According to WC, Ru3Cr (Imm2) has a density of states within about 0.2 eV of the Fermi level of 1.000 states/eV per atom and a mean Fermi velocity of 4.047 10⁵ m/s. According to PBEsol, V3Mn4Ga (R-3m) has a density of states within about 0.2 eV of the Fermi level of 0.559 states/eV per atom, a spin polarisation near the Fermi level of -67.80 % and a largest spin moment on one atom of 0.982 μB. According to optB88-vdW, TiZr3As4 (P3m1) has a density of states within about 0.2 eV of the Fermi level of 0.378 states/eV per atom. At the PBEsol level, MnMgSi (P4/nmm) shows a density of states within about 0.2 eV of the Fermi level of 0.520 states/eV per atom, a spin polarisation near the Fermi level of -7.12 %, a shear modulus (Hill average) of 56.71 GPa, a Young's modulus (Hill average) of 143.5 GPa, an elastic constant C11 of 163.7 GPa and an elastic constant C12 of 90.84 GPa.